Calculated properties

crystal; symmetry; case; theory; remark; result
quartz (silicon dioxide); P3₂21, no. 154; N_O-Hᵢ, defect charge -1, electron spin 1/2, point symmetry ~C1; DD-PBE0 on HSE06 geometries; this charge is never the stable one; "total net spin on hydrogen atoms 0.29 electrons; total net spin on nitrogen atoms 0.09 electrons; total net spin on oxygen atoms 0.31 electrons; total net spin on silicon atoms 0.32 electrons"
AlHCl* → AlH* + Cl* on Cu(111); -; -; RPBE//rev-vdW-DF2; this method puts whole depositions too far uphill; reaction energy for separately adsorbed reactants and products 0.64 eV
C₂H₅* -> CH₃CH* + H* on δ-Ni₂Si(100) with Ni termination, in the b < a < c setting; -; -; harmonic transition-state theory on RPBE//rev-vdW-DF2; -; "log10 of the forward rate coefficient in s⁻¹ at 200 °C 6.6; log10 of the forward rate coefficient in s⁻¹ at 300 °C 7.7; log10 of the forward rate coefficient in s⁻¹ at 400 °C 8.5; log₁₀(k_−1/s⁻¹), reverse step, per site with θ = 1 for each reacting adsorbate, T = 300 °C 10.3"
SnNbS2; P63/mmc; r2SCAN structure; LAK; -; "ballistic conductance per unit area across the (0001) plane 0.0974 ×10¹⁵ S/m²; ballistic conductance per unit area across the (10-10) plane 0.409 ×10¹⁵ S/m²; ballistic conductance per unit area across the (11-20) plane 0.391 ×10¹⁵ S/m²; ballistic conductance per unit area across the (10-11) plane 0.407 ×10¹⁵ S/m²"
electron-impact cracking of RuBr₃ gas to RuBr₂⁺ + Br + 2e⁻; -; -; r2SCAN-D4//ωB97X-D3(BJ); "not checked against measurements; a ground state's spin is unsure"; Eth (thermochemical, 0 K) 11.42 eV
one Cu atom filling a single Ta vacancy 4.2 Å beneath the Si-terminated (10-12) facet of TaSi₂; -; -; rev-vdW-DF2; this method missed its lab check on pure metals; substitution energy of Cu for Ta relative to bulk Cu and bulk Ta 3.32 eV
CoSi2; Fm-3m; slip by [100] on (001), between atomic planes 1.29 Å apart, under 3% compressive strain along the plane's normal, counting the work against that constant stress; RPBE on r2SCAN geometries; not checked against measurements; unstable SFE with both in-plane and out-of-plane relaxation 1925 mJ/m²
gaseous MnBr(CO)2; -; name: bromodicarbonylmanganese; binary-encounter-Bethe (BEB) theory on Hartree-Fock orbitals with an ωB97M-V threshold; "not checked against measurements; Hartree-Fock's electronic state may differ from DFT's"; "kiz (Maxwellian, Te = 2 eV) 5.2e-16 m³/s; kiz (Maxwellian, Te = 3 eV) 3.3e-15 m³/s; kiz (Maxwellian, Te = 5 eV) 1.8e-14 m³/s; kiz (Maxwellian, Te = 10 eV) 8.5e-14 m³/s"